Computed values

| Crystal | System | Functional | Remark | Result |
|---|---|---|---|---|
| HCHO* → CH2* + O* on Ru(0001) with 3.1 Me-amd per nm² | 1.59 nm² cell, Me-amd: N,N'-dimethylacetamidinate | harmonic transition-state theory on r2SCAN+rVV10//rev-vdW-DF2 | the same calculation in rev-vdW-DF2 missed its lab check on clean surfaces' barriers; any barrier to entering the layer is left out | decadic logarithm of the reactive sticking coefficient at 300 °C in the absence of blocking by the layer -0.3 |
| Ge(110)-Cl surface | neutral N atom on Ge's site, in-plane supercell area 1.36 nm² | HSE06-D3(BJ)//r2SCAN+rVV10 | r2SCAN+rVV10 missed its lab check; includes the strain of a crowded layer; its electronic state is in doubt | 6th-to-2nd-layer segregation energy, negative when segregation is favoured -0.84 eV |